Calculations on the reaction TiCl4* + SiCl3* → TiCl3* + SiCl4* on Si/Ti-terminated Ti5Si3(0001) with harmonic transition-state theory on optB88-vdW//rev-vdW-DF2 (remark: the same calculation in rev-vdW-DF2 missed its lab check on barriers; the program warned about an electronic state; a much lower path may exist; only an estimate, as no saddle converged; further bonds break past the saddle) yield a common logarithm of the rate constant of the forward reaction in s⁻¹ per site, at 200 °C and unit coverages of -5.0, a common logarithm of the rate constant of the forward reaction in s⁻¹ per site, at 300 °C and unit coverages of -1.8, a common logarithm of the rate constant of the forward reaction in s⁻¹ per site, at 400 °C and unit coverages of 0.5 and a log10 kb (s⁻¹ per site, unit coverages) at 300 °C of -0.6.
With r2SCAN, we obtain for a Gd-on-Be substitution in wurtzite BeO [P6_3mc, #186] a N_unpaired (excluding 4f, q = +1) of 0.0, a N_unpaired (excluding 4f, q = 0) of 1, a N_unpaired (excluding 4f, q = -1) of 0.0, a N_unpaired (excluding 4f, q = -2) of 1 and a N_unpaired (excluding 4f, q = -3) of 0.0.
With RPBE on r2SCAN geometries, we obtain for an Os-on-Si substitution in hexagonal TaSi2 [P6_222, #180] (chemical-potential range limited by precipitation of the pure elements or by vacancies forming spontaneously, without other compounds as competing phases) (remark: not checked against measurements) a solution energy of Os under Ta-rich conditions, relative to bulk Os of 1.12 eV and a solution energy of Os under Si-rich conditions, relative to bulk Os of 1.79 eV.
Calculations on a Ga atom (bonded to 4 O at 1.82 to 1.96 Å) in amorphous In-Ga-Zn-O (In:Ga:Zn = 1:4:1) (undefected host, quenched structure no. 7) with r2SCAN with semicore states (remark: such values missed their lab check; a learned potential made the glass) yield a ⁷¹Ga quadrupolar coupling constant C_Q of -28.4 MHz.
Calculations on solid Gd(C11H21Si2)3 (C11H21Si2 has SMILES C[Si](C)(C)c1cc[c-]([Si](C)(C)C)c1) (molecular solid in P21/c, primitive cell of 4 formula units, assumed to pack like the corresponding yttrium compound) with PBE0-D4//rev-vdW-DF2 (remark: the same calculation in rev-vdW-DF2 missed its lab check on differences between like compounds) yield a static energy of sublimation ΔE_sub, phonons and molecular vibrations excluded of 153.8 kJ mol⁻¹, a ΔH_sub(298 K) estimated as ΔE_static − 2RT of 148.8 kJ mol⁻¹ and a DFT-D4 dispersion term in the electronic sublimation energy of 192.5 kJ mol⁻¹.
Calculations on a 6-layer stack of MoS2 in AbA BcB CaC BcB CaC AbA stacking (sites lettered from the bottom, anions in capitals) with r2SCAN+rVV10 (remark: not checked against measurements) yield a CBM weight on layer 5 from the bottom of 0.00 % and a CBM weight on layer 6 from the bottom of 0.00 %.
Calculations on C on Al's site next to Si on Al's site in α-Al2O3 [R-3c] (charge -1, spin 1/2, about C1 symmetry, nucleus: Si with 3 O at 1.61 to 1.63 Å and 1 C at 1.79 Å, part of the defect, 1.79 Å from the atom with the most spin) with PBEsol on HSE06 geometries yield a spin-up minus spin-down electron count in the atom's Voronoi cell of 0.008 electrons.
With HSE06, we obtain for a vanadium-on-Zr substitution in monoclinic ZrO2 (charge 0, spin 1/2, about C1 symmetry, nucleus: Zr with 7 O at 2.07 to 2.28 Å, 3.31 Å from the atom with the most spin) (remark: hardly checked against measurements for such a metal; the isotropic part is numerically unsure by about 3 MHz; the isotropic part lacks core polarization) an isotropic ⁹¹Zr HFCC of -7.58 MHz.
With r2SCAN, we obtain for Mg_Al at the Σ5 (310)[001] STGB in L1₂ Al3Sc (1 solute atom per 1.06 nm²) (remark: not checked against measurements) a Rice-Wang change in work of separation per solute atom, solute left in its as-cleaved position (negative if embrittling) of 0.00 eV, a change in work of separation per unit area (solute left in its as-cleaved position) of 0.00 J/m² and a surface segregation energy from a substitutional site in bulk Al3Sc, solute left at its as-cleaved site (negative if bound) of -0.34 eV.
Calculations on the dissociation of AlI3* into AlI2* and I* on the Al-terminated Al3Ti(110) surface precovered with 17.1 Al atoms/nm² (A = 1.4 nm²) with RPBE//rev-vdW-DF2 yield a TS energy vs. gas-phase reactant of -0.54 eV and a difference in gas-referenced transition-state energy between the covered and clean surfaces (covered − clean) of 0.82 eV.
With r2SCAN, we obtain for Sr on Hf's site in HfZrO4 [Pc] (net spin 1 μB at charge +1 and 0 μB at charge 0) (remark: the same atoms are lower as another defect; the host also self-traps holes; such energies were too low in their lab check) a vertical photoionization energy for hole emission from charge state +1 of 1.29 eV.
Calculations on an In atom (bonded to 5 O at 2.06 to 2.46 Å) in amorphous In-Ga-Zn-O (In:Ga:Zn = 3:2:1) (undefected host, quenched structure no. 8) with LAK on r2SCAN geometries (remark: such values missed their lab check, which had only other elements; a learned potential made the glass) yield a ¹¹⁵In NMR quadrupolar coupling parameter C_Q of -288 MHz.
Calculations on an ordered monolayer of the amine C12H27N (R-NH2 → RNH2*, R = dodecyl) on bare tetragonal SrTiO3(001), SrO-ended (molecules packed at 4.95 per nm², 3 to a cell) with rev-vdW-DF2 (remark: this kind of calculation missed its lab check; such tilts were far too large) yield an average cant angle of the tails, measured from the surface normal of 32.3 degrees.
Calculations on gaseous GeMe2(OMe)2 (name: dimethoxydimethylgermane) with binary-encounter-Bethe (BEB) theory on Hartree-Fock orbitals with an ωB97M-V threshold (remark: this method missed its lab check) yield a maximum total electron ionization cross section σ_max of 17.1 Å².
Calculations on the gas-phase reaction [GaH2Me]2 → 2 GaH2Me with a collision-limit estimate on ωB97M-V//PBE0-D3(BJ) (remark: not checked against measurements) yield an upper bound on log10(k∞/s⁻¹) at 200 °C of 8.1, an upper bound on log10(k∞/s⁻¹) at 300 °C of 9.9 and an upper bound on log10(k∞/s⁻¹) at 400 °C of 11.2.
With r2SCAN+rVV10, we obtain for the band of the O-H stretch of weakly hydrogen-bonded OH bonded to Si (2 modes per cell) at the reacting site before the step Zn-O-H* + HfCl4 → Zn-O-HfCl3* + HCl (earlier: ZnMe2 binds at O-H and loses Me as CH4, then H2O replaces the grafted group's Me with OH, releasing CH4) on low-cristobalite SiO2(101) (single-silanol coverage: 4.9 nm⁻²) (simulation cell of 1.6 nm²) a mean length of the bonds involved in the stretch of 0.969 Å, a bond-parallel Cartesian force constant k∥ between the two bonded atoms of 47.0 eV/Å² and a hydrogen-bonding distance r(H···O) of 2.32 Å.
With r2SCAN ΔSCF on r2SCAN+rVV10 geometries, we obtain for a Cl atom (bonded to 2 Ga of the surface) of reacted Si2Cl6 (split into Cl4Si2 (on Ga and N) and 2 × Cl (on Ga)) on clean (10-10) surface of GaN (surface coverage 1.01 nm⁻²) (remark: not checked against measurements; other products may be lower) a Cl 2p3/2 BE shift (reference: Cl attached to Si in Si2Cl6 vapor) of -2.48 eV, a Cl 2p3/2 binding-energy shift excluding final-state relaxation, relative to Cl bound to Si in gaseous Si2Cl6 of -0.44 eV and a core-hole screening part of the Cl 2p3/2 CLS relative to Cl bonded to Si in an isolated Si2Cl6 molecule of -2.04 eV.
With r2SCAN+rVV10, we obtain for polar orthorhombic (Pca21) HfO2 with Er on 6.25% of the cation sites and compensating vacancies on 1.56% of the O sites ((111) film at -2% biaxial strain, one quasi-random Hf30Er2O63 cell, uniform polarization reversal with oxygen crossing the cation planes, through Pbcm) a mean displacement of the anion sublattice relative to the cation sublattice of 0.675 Å and an effective charge per anion over the polarization reversal path of -2.03 e.
Calculations on gaseous CdC13H31NP2Se2 in the saturated vapor over solid Cd2(C12H28NP2Se2)2(Me)2 (C12H28NP2Se2 has SMILES CC(C)P(=[Se])(N=P([Se-])(C(C)C)C(C)C)C(C)C) (molecular crystal, space group P-1, 1 formula unit per primitive cell) with PBE0-D4//rev-vdW-DF2 (remark: the same calculation in rev-vdW-DF2 missed its lab check on differences between like compounds; melting and decomposition are ignored; this method overstates metal-organics' vapor pressures, on average over tenfold) yield a mole fraction at the temperature giving a vapor pressure of 1 Torr of 1.
With rev-vdW-DF2//r2SCAN+rVV10, we obtain for the etch step *TiBr2 + *Br → TiBr3(g) (the Ti is an adatom, and takes Br from the terrace) on Ti(0001) with a terrace Br coverage of 3.4 nm⁻² (cell area 1.19 nm²) (remark: not checked against measurements; a higher saddle may lie on the way; its electronic state is in doubt; r2SCAN+rVV10's magnetism here may be an artefact) a kinetic barrier of 0.09 eV and a barrier for the reverse step, starting from the adsorbed products of 0.01 eV.
With HSE06, we obtain for C on N's site next to Ga on Al's site in wurtzite AlN [P63mc] (charge +1, spin 1, about C1 symmetry, nucleus: Al with 3 N at 1.85 to 1.86 Å and 1 C at 2.09 Å, 2.09 Å from the atom with the most spin) (remark: the isotropic part lacks core polarization) an a_iso(²⁷Al) of -4.96 MHz and a ²⁷Al dipolar hyperfine coupling b (A∥ = a_iso + 2b) of 8.42 MHz.
With r2SCAN, we obtain for Ti on Hf's site next to interstitial H in HfSiO4 [I41/amd] (charge 0, C1 symmetry, local vibrational mode: the 3rd highest of 3, a bend or wag of H across its bond to O, in a phonon gap) a fraction of the mode's kinetic energy localized on the defect's H atom of 0.63, a fraction of the mode's kinetic energy on one O atom 0.98 Å from the defect H atom of 0.15, a mode KE fraction on one nearby Si of 0.08 and an angle of the mode eigenvector to the crystallographic c axis at the defect's hydrogen atom of 29 degrees.
Calculations on an O atom (bonded to 3 Ga; 2.52 Å from the defect) at an O vacancy (charge +2; the missing O was bonded to 2 In and 2 Ga; nearest metals Ga at 1.7 Å, Ga at 2.2 Å, In at 2.5 Å, In at 2.9 Å and Ga at 3.1 Å) in a-In-Ga-O (cation ratio In:Ga = 1:5) with r2SCAN (remark: not checked against measurements; a learned potential made the glass; includes a lasting rearrangement of the glass; without the cell's charged background, about 0.2 eV higher per unit of positive charge; with the core hole its sign may differ) yield an initial-state O 1s binding energy relative to the average for oxygen in the defect-free film of 0.34 eV and a defect-induced initial-state shift in the O 1s binding energy of the same atom of 0.09 eV.
Calculations on extra Ga atom at an interstitial site near the amorphous Al2O3/amorphous InGaZn4O7 interface (0.2 Å from interface 1 on the a-Al2O3 side, q = +3: 4 O neighbours, q = +1: 3 O + 2 Zn neighbours) with TASK (remark: one site in one model; includes a wider rearrangement of the stack; the defect moves or rebonds away from this site; not converged with the cell's size; its depth differs with its charge; the same calculation in HSE06 missed its lab check) yield a thermodynamic charge-state transition energy (+3/+1) measured from the valence band top of amorphous InGaZn4O7 of 1.95 eV.
With r2SCAN+rVV10, we obtain for monoclinic (P21/c) Hf0.5Zr0.5O2 with Sc on 6.25% of cation sites and Cl on 3.12% of anion sites (fully relaxed Hf15Zr15Sc2O62Cl2 supercell, one special quasi-random structure) (remark: not checked against measurements) a shortest cell edge in the pseudocubic setting of 5.121 Å, an intermediate-length cell edge in the pseudocubic setting of 5.243 Å and a pseudocubic long-axis length of 5.251 Å.
With r2SCAN, we obtain for an O atom (of a hydroxyl; neighbours Ga at 1.96 Å (which has 5 O), Zn at 2.06 Å (3 O); H at 0.969 Å; 0.97 Å from the defect) at interstitial H (charge -1; as a hydroxyl; nearest metals Zn at 2.5 Å, Ga at 2.5 Å, Ga at 2.6 Å, Zn at 2.9 Å and Ga at 3.1 Å) in amorphous In-Ga-Zn-O (In:Ga:Zn = 1:2:1) (remark: such values missed their lab check; a learned potential made the glass; it may ionize in a larger cell; metals trap two of the electrons, and in HSE06 such forms are almost never as stable as charge +1; includes a lasting rearrangement of the glass; the sign means little, as η is near 1) a ¹⁷O C_Q of -6.13 MHz and a quadrupolar asymmetry of 0.93.
With r2SCAN+rVV10, we obtain for the reaction In(CH3)2* → InCH3* + CH3* (decomposition of an adsorbed fragment; the group's CH3 moves to a surface Ga atom that is three or more bonds from its site, and its In atom bonds to a surface As atom that is two bonds from its site) at two bonded surface atoms (Ga-CH3 and As-In(CH3)2) on otherwise bare GaAs(110) (surface supercell of 1.35 nm²) (remark: the saddle covers only part of the step; the surface rearranged as it relaxed) a R(C-Ga) in the transition-state geometry, new bond of 2.17 Å, a R(In-As) in the transition-state geometry, new bond of 2.81 Å, a d(In–C) at the TS (bond cleaved) of 2.38 Å and a lower bound on the TS imaginary frequency of 250 1/cm.
Calculations on Ga–As oxidation by HO2⁻(aq) in GaAs modeled as the Ga(OH)2(H2O)-AsH2 cluster (1 M etchant, +3 explicit H2O, multi-step oxidation) with PBE0-D3(BJ)/SMD//B3LYP-D4 (remark: this method missed its lab check; the metal has fewer neighbors than in many solids, so may react far more easily than its film; the metal may hold too few waters; ωB97M-V's barriers on metals are below measured ones) yield a ΔG‡(25 °C, largest rise from reactants or any earlier minimum, incl. off-path) of 84.9 kJ mol⁻¹ and a log10 k (Eyring, per bond, k in s⁻¹, 25 °C, 1 M etchant) of -2.1.
With r2SCAN-D4/SMD//B3LYP-D4, we obtain for the SiH3-SiH3/HF2⁻ etch reaction (silicon cluster model, Si-Si bond breaking, aqueous) (with 4 extra explicit water molecules and 1 M etchant, via an associative route) (remark: this method missed its lab check; the change with temperature is unreliable) a log10 k (Eyring, per bond, k in s⁻¹, 80 °C, 1 M etchant) of -2.3.
Calculations on He interstitial migration in rhombohedral perovskite LaAlO3 (path: the lowest for long-range travel, charge 0) with HSE06 (remark: rough, as the host's stress is far from linear; depends on the cell's size; not checked against measurements) yield a volume of migration, defined as +∂Em/∂p of 1.9 Å³, a strain derivative of the migration barrier for biaxial strain in the (001) plane (tensile positive) of -159 meV/%, a (∂Em/∂ε)_min over orientations, uniaxial stress along [100], tension positive of -175 meV/% and a largest (most positive) strain coefficient of the migration energy among orientations, under uniaxial tension along [100] of 35 meV/%.
Calculations on the reaction Ru(EtCp)2* → Ru(cyclo[C(CH2CH2)CHCHCHCH])(EtCp)* + H* on Al/Ru-terminated RuAl(110) with rev-vdW-DF2 (remark: this method missed its lab check) yield an activation energy (Ea) relative to the adsorbed reactant state of 0.70 eV and a TS energy vs. gas-phase reactant of -0.60 eV.
Calculations on *Si3H8 decomposition to *SiH3SiH2 + *SiH3 over the Si-terminated (10-12) facet of NbSi2 already covered by 5.2 I adatoms per nm² (A = 1.53 nm²) with harmonic transition-state theory on RPBE//rev-vdW-DF2 (remark: DFT didn't follow the whole path) yield a log10 of the probability of reaction per impinging gas molecule at 300 °C, provided the layer does not block it of -21.8.